Calculated properties

PBEsol on rescaled r2SCAN geometries predicts that interstitial Cl in CuAl2 in I4/mcm (under 1 bar of Cl2, if no compound forms) (remark: not checked against measurements) has a log₁₀ c_eq (dissolved Cl atoms per host atom, T = 100 °C) of -21.1, a log₁₀ c_eq (dissolved Cl atoms per host atom, T = 400 °C) of -13.9 and a log₁₀ c_eq (dissolved Cl atoms per host atom, T = 800 °C) of -10.5.
r²SCAN predicts that a Zn atom (with a share of the trapped electrons; neighbours O at 1.93, 2.01 and 2.22 Å; nearest metal Ga at 2.37 Å; 4.56 Å from the defect) at an O vacancy holding one H (charge -1; as H on metal; the missing O was bonded to 3 In and 1 Ga; nearest metals In at 1.8 Å, In at 2.4 Å, Ga at 2.6 Å, In at 3.5 Å and In at 3.6 Å) in In-Ga-Zn oxide (amorphous, 2:1:1 metal atomic ratio) (remark: not checked against measurements; a learned potential made the glass; it may ionize in a larger cell; metals trap two of the electrons, and in HSE06 such forms are almost never as stable as charge +1; includes a lasting rearrangement of the glass; without the cell's charged background, about 0.2 eV higher per unit of positive charge; with the core hole its sign may differ) has a Zn 1s XPS binding energy shift (initial-state approximation) referenced to the mean of all Zn sites in the defect-free film of 0.42 eV and an initial-state Zn 1s core-level binding energy shift relative to the same atom in the defect-free structure of 0.48 eV.
r2SCAN+rVV10 with HSE06 band edges predicts that Sr incorporated on the W sublattice in 2H-WS₂ (remark: a further charge may be stable; a lower state may be missing) has a q_min (lowest stable charge state) of -2 e.
PBE0-D3(BJ)/SMD//B3LYP-D4 predicts that cleavage of the Si–C bond in SiF₃-CH₃, a molecular model of low-k organosilicate glass, by the NH₂O⁻ ion in water (3 further explicit waters, etchant at 1 mol/L, associative path) (remark: this method missed its lab check) has a free energy of activation ΔG_act (25 °C, max. rise from reactants or any prior minimum) of 131.6 kJ/mol and a log10 of the Eyring rate constant per bond (s⁻¹) at 25 °C and 1 M etchant of -10.3.